Calculated properties

crystal  space group  method  density of electronic states at ε_F [per eV per atom]
monoclinic Au3In4  C2/m  r2SCAN meta-GGA  0.36
tetragonal Y5Pd2In  I4/mcm  r2SCAN meta-GGA  0.95
trigonal LaScNi2P2  P-3m1  r2SCAN meta-GGA  0.34
orthorhombic Li5Pd6Ge  Cmmm  r2SCAN meta-GGA  0.21
Ce3Sn  Pm-3m  r2SCAN meta-GGA  1.44
orthorhombic CaPdBi3  Amm2  r²SCAN+rVV10  0.41
tetragonal AuSn5Te4  I4/mmm  r²SCAN+rVV10  0.28
rhombohedral Y2SeBr2  R-3m  r²SCAN+rVV10  0.38
BaLa5In3  P-62m  r2SCAN meta-GGA  0.65
tetragonal La5Cu2Sn  I4/mcm  r2SCAN meta-GGA  0.95
monoclinic Pd6AuAl2  C2/m  r2SCAN meta-GGA  0.33
cubic Sc4PtGa12  Im-3m  r2SCAN meta-GGA  0.19
Sc6Co2Ag  Immm  r2SCAN meta-GGA  1.07
orthorhombic Rh6Zn5Sb  Immm  r2SCAN meta-GGA  0.30
monoclinic Cs2TlPbBr6  P21/c  r²SCAN+rVV10  0.28
orthorhombic SrAgIn3  Cmcm  r2SCAN meta-GGA  0.36
tetragonal V3CoNi2  P4/mmm  r2SCAN meta-GGA  0.95
NiPtZnAl  F-43m  r2SCAN meta-GGA  0.44
tetragonal VMn5Ga2  I4/mmm  r2SCAN meta-GGA  0.48
orthorhombic Ti3Zn2Ga2  Cmmm  r2SCAN meta-GGA  0.51
tetragonal W6MoCr  P4/mmm  r2SCAN meta-GGA  0.50
orthorhombic W2Ir5Pt  Amm2  r2SCAN meta-GGA  0.60
hexagonal Ca4Al5  P63/mmc  r2SCAN meta-GGA  0.49
orthorhombic La4SiBiN  Cmcm  r²SCAN+rVV10  0.53
tetragonal LaOsSi  P4/nmm  r2SCAN meta-GGA  0.72
cubic Mg3Cu2Ga  Fd-3m  r2SCAN meta-GGA  0.22
rhombohedral Ba3Ca2Mg7  R-3m  r2SCAN meta-GGA  0.99
trigonal Y3NiRh2  P-3m1  r2SCAN meta-GGA  0.51
tetragonal Sc5IrZn4  P4/mmm  r2SCAN meta-GGA  0.68
tetragonal HfTiNbPd  P4mm  r2SCAN meta-GGA  0.79
cubic La3Sn  Pm-3m  r2SCAN meta-GGA  1.25
tetragonal BaMgPt2Ga  I-4m2  r2SCAN meta-GGA  0.46